Simulation summary

Q: What does GGA-PBEsol give for PtPd14Bi (Amm2)?
A: The density of states within about 0.4 eV of the Fermi level is 1.492 states/eV per atom.

Task: estimate the PBEsol+DMFT result for FePdPt3 (Cm).
Answer: computed band gap 0.0 eV

Task: estimate the LDA result for Pb substituting for Ga (site 4 of 6) in a sheet of Ga3SeS2 (1 in 18) (remark: doubtful).
Answer: work function 4.9 eV

Q: What does vdW-DF2 give for a sheet of W2SeTe3 (P21/m) (1 layer) (remark: doubtful)?
A: The ionization potential is 5.2 eV.